Calculated properties

## LaAuGa5 (P4/mmm)
r²SCAN results
R(450 nm): 65 %
R(550 nm): 70 %
R(633 nm): 68 %
R(650 nm): 67 %

## In6GaBi2 (Amm2, orthorhombic)
r2SCAN+rVV10 results
R(450 nm): 79 %
R(550 nm): 79 %
R(633 nm): 78 %
R(650 nm): 78 %

## CuScTe2 (R3m, rhombohedral)
r2SCAN+rVV10 results
Pugh's ductility index (B/G): 2.45
longitudinal acoustic velocity: 4.08 km s⁻¹
shear wave velocity: 2.10 km s⁻¹
Debye sound velocity vD: 2.35 km s⁻¹
TD: 236 K
minimum lattice thermal conductivity: 0.53 W m-1 K-1

## Sr2InGe (Amm2, orthorhombic)
r²SCAN results
atomic volume: 32.5 Å³ per atom

## ordered Zr0.5Ti0.5Br2 (Cm, monoclinic)
r2SCAN+U+rVV10 results
4d-projected electron count per Zr site in the occupied bands: 2.9
zirconium 4d band centre (filled states only, valence band top at zero): -3.06 eV
3d-projected electron count per Ti site in the occupied bands: 2.8
titanium 3d band centre (filled states only, valence band top at zero): -1.84 eV
4p-projected electron count per Br site in the occupied bands: 5.3
bromine 4p band centre (filled states only, valence band top at zero): -4.83 eV

## α-ZnCl2
r2SCAN+rVV10 results
average Bader volume per Zn atom: 12.4 Å3
average Bader volume per Cl atom: 29.8 Å3

## perovskite DyCrO3
r2SCAN+U results
bulk modulus: 211 GPa

## Sc2PtIn (P4/mmm, tetragonal)
r²SCAN results
zz component of the Sc electric-field-gradient tensor in its principal axis system: 0.93 ×10²¹ V/m²
EFG asymmetry parameter η at the Sc site: 0.00
absolute value of eQV_zz/h at the scandium nucleus: 4.97 MHz
highest nuclear quadrupole resonance frequency of scandium: 1.07 MHz
zz component of the In electric-field-gradient tensor in its principal axis system: -6.06 ×10²¹ V/m²
EFG asymmetry parameter η at the In site: 0.00

## Cs2LiFe3F12 (R-3m)
HSE results
highest Fe on-site moment magnitude within atom-centered spheres: 4.06 μB
highest F on-site moment magnitude within atom-centered spheres: 0.14 μB

## ScPt9In2 (P4/mmm, tetragonal)
r²SCAN results
average Sc Bader charge: 1.72 e
average Pt Bader charge: -0.44 e
average In Bader charge: 1.13 e

## SrY4S6 (Cmcm)
r²SCAN results
zz component of the Sr electric-field-gradient tensor in its principal axis system: 6.21 ×10²¹ V/m²
EFG asymmetry parameter η at the Sr site: 0.32
absolute value of eQV_zz/h at the strontium nucleus: 45.8 MHz
highest nuclear quadrupole resonance frequency of strontium: 7.57 MHz

## LiCd4F10 (C2/m, monoclinic)
r²SCAN results
electron effective mass mn* (density of states): 11 m0
conduction band effective density of states Nc at 300 K: 9.4e+20 per cm³
E(next same-spin CB) − E(lowest CB): 2.36 eV
separation between the spin-up and spin-down conduction band minima: 2.37 eV
effective mass of a hole (m*h): 6.4 m0
density of states effective mass of holes: 12 m0